DFT results

ordered Ta0.375Nb0.625P (space group Amm2), neutral Ta_Nb (site 2 of 4), 32-atom cell
functional: r2SCAN
mean outward displacement of first-shell atoms from the defect site: -0.004 Å
largest atomic shift in the host crystal: 0.007 Å

AsCrTe (space group P2_13)
functional: PBEsol
magnetic moment per atom: 1.00 μB/atom

SSbSc2 (space group R-3m)
functional: r²SCAN+rVV10+SOC
DOS within ~0.2 eV of EF: 0.457 states/eV per atom
mean Fermi velocity ⟨vF⟩: 4.818 10⁵ m/s

Sr2Pt4GaAl3 (space group P-4m2), neutral Pt vacancy (site 2 of 3), 30-atom cell
functional: r²SCAN+D3(BJ)-ATM
DOS within ~0.4 eV of EF: 0.424 states/eV per atom

Bi5S4SbTe5 (space group P3m1), N_S (site 1 of 4), 1 in 12
functional: HSE06+D3(BJ)
computed largest Eg near the Fermi energy: 0.782 eV
computed energy of the lowest unoccupied state relative to the highest occupied state: 0.000 eV

Hf2Mg3N6Ti (space group C2/m)
functional: MACE-MPA-0 (machine-learned potential)
remark: without LO-TO splitting
top zone-centre optical mode: 636 1/cm

Al2Ga5Sb7 (space group I-4m2), As_Sb (site 4 of 4), 1 in 14
functional: PET-OMAD-S+D3(BJ) (machine-learned potential)
energy of substitution: -0.28 eV

alpha′-Ag3In (space group Pm-3m), Si_In, 1 in 8
functional: HSE03
remark: doubtful
DOS within ~0.4 eV of EF: 0.299 states/eV per atom

Bi2Fe (space group I4/mcm), (101) surface plane, 6.5 Å film
functional: PBEsol+DMFT
largest persistent d-electron local moment in the paramagnet: 2.229 μB
instantaneous d-shell moment (maximum over sites): 2.522 μB

RhTa (space group P4/mmm)
functional: PET-OMAD-S (machine-learned potential)
elastic stiffness constant C44: 95.73 GPa
ν_VRH: 0.345
polycrystalline longitudinal sound velocity: 4.728 km/s
transverse sound velocity vt of the polycrystalline aggregate: 2.299 km/s
Debye temperature ΘD from the average sound velocity: 309.3 K

MoTa7 (space group Cmmm)
functional: mBEEF
DOS within ~0.4 eV of EF: 1.191 states/eV per atom

A15 AlMo3 (space group Pm-3n), W_Al, 1 in 8
functional: LAK
DOS within ~0.4 eV of EF: 0.487 states/eV per atom

β′-molybdenum trioxide, Na_Mo (6-fold site), 1 in 8
functional: r2SCAN
energy of substitution: 11.59 eV

Sc3NiAl5 (space group P31m), neutral Sc-on-Al antisite (6-fold site), 27-atom cell, from the pure elements
functional: AM05
remark: doubtful: it includes the strain energy of another functional's geometry
defect formation enthalpy ΔHf: 1.25 eV

SnTi3 (space group Pm-3m), Au_Sn, 1 in 8
functional: r²SCAN+D3(BJ)
DOS within ~0.4 eV of EF: 1.312 states/eV per atom

L12 Pd3V
functional: r2SCAN
DOS within ~0.4 eV of EF: 0.967 states/eV per atom
degree of spin polarisation around EF: 58.35 %
maximum atom-resolved spin moment: 1.613 μB